With PBE0-D3(BJ) on a saddle from the learned potential OrbMol-v2, we obtain for the metathesis reaction Zn(C₂H₅)₂ + Al(CH₃)₃ → Zn(C₂H₅)(CH₃) + Al(C₂H₅)(CH₃)₂ in the gas phase (remark: not checked against measurements; DFT didn't confirm this saddle) a transition-state electronic energy relative to the separated reactants (singlet path) of -56.3 kJ/mol.

Calculations on Fe(CO)₄ + H₂ → FeH₂(CO)₄ (gas phase, oxidative addition) with r2SCAN-D4 on a saddle from the learned potential OrbMol-v2 (remark: not checked against measurements; DFT didn't confirm this saddle) yield a transition-state electronic energy relative to the separated reactants (triplet path) of 160.4 kJ/mol.

Calculations on the metathesis reaction MoOCl₄ + BH₃ → MoH(O)Cl₃ + BH₂Cl in the gas phase with PBE0-D3(BJ) on a saddle from the learned potential OrbMol-v2 (remark: not checked against measurements; DFT didn't confirm this saddle) yield a transition-state electronic energy relative to the separated reactants (singlet path, step 2 of 2) of -68.7 kJ/mol.

Calculations on the gas-phase abstraction MoH2Cp2 + H → MoHCp2 + H2 with PBE0-D3(BJ) on a saddle from the learned potential OrbMol-v2 (remark: not checked against measurements; DFT didn't confirm this saddle) yield a transition-state electronic energy relative to the separated reactants (doublet path) of -19.8 kJ/mol.

With PW6B95-D3(BJ) on a saddle from the learned potential OrbMol-v2, we obtain for gas-phase silyl group transfer between MoCl₅ and Si₂H₆ producing Mo(SiH₃)Cl₄ and SiH₃Cl (remark: not checked against measurements; DFT didn't confirm this saddle) a transition-state electronic energy relative to the separated reactants (doublet path) of 43.1 kJ/mol.

Calculations on the gas-phase protolysis Ru(CH3)Cp(CO)2 + HCl → RuCpCl(CO)2 + CH4 with PW6B95-D3(BJ) on a saddle from the learned potential OrbMol-v2 (remark: not checked against measurements; DFT didn't confirm this saddle) yield a transition-state electronic energy relative to the separated reactants (singlet path, step 2 of 2) of 53.7 kJ/mol.

With ωB97M-V on a saddle from the learned potential OrbMol-v2, we obtain for the gas-phase protolysis MoH2Cp2 + N2H4 → MoH(NH2NH)Cp2 + H2 (remark: not checked against measurements; DFT didn't confirm this saddle) a transition-state electronic energy relative to the separated reactants (singlet path, step 2 of 2) of 221.0 kJ/mol.

Calculations on the gas-phase oxidative addition Ir(MeCp) + H2 → IrH2(MeCp) with ωB97M-V on a saddle from the learned potential OrbMol-v2 (remark: not checked against measurements; DFT didn't confirm this saddle; strong spin-orbit coupling is left out) yield a transition-state electronic energy relative to the separated reactants (triplet path) of -2.2 kJ/mol.

Calculations on the gas-phase oxidative addition MoBr4 + NH3 → MoH(NH2)Br4 with PW6B95-D3(BJ) on a saddle from the learned potential OrbMol-v2 (remark: not checked against measurements; DFT didn't confirm this saddle) yield a transition-state electronic energy relative to the separated reactants (triplet path) of 206.7 kJ/mol.

Calculations on the gas-phase oxidative addition Ru(tmm)(CO)2 + HI → RuH(tmm)I(CO)2 (tmm: trimethylenemethane) with PBE0-D3(BJ) on a saddle from the learned potential OrbMol-v2 (remark: not checked against measurements; DFT didn't confirm this saddle) yield a transition-state electronic energy relative to the separated reactants (triplet path) of 96.5 kJ/mol.

Calculations on the gas-phase silylation Pt(MeCp)(CH3)3 + SiH4 → Pt(MeCp)(SiH3)(CH3)2 + CH4 with PBE0-D3(BJ) on a saddle from the learned potential OrbMol-v2 (remark: not checked against measurements; DFT didn't confirm this saddle) yield a transition-state electronic energy relative to the separated reactants (singlet path) of 116.5 kJ/mol.

With ωB97M-V on a saddle from the learned potential OrbMol-v2, we obtain for the gas-phase reaction RuO4 + Si(NH2)(OSiH3)3 → RuO3(OSi(OSiH3)3)(NH2) (second reactant: a molecular model of an amino group on oxide; surface modeled: silicon oxynitride) (remark: not checked against measurements; DFT didn't confirm this saddle) a transition-state electronic energy relative to the separated reactants (singlet path, step 1 of 2) of 18.8 kJ/mol.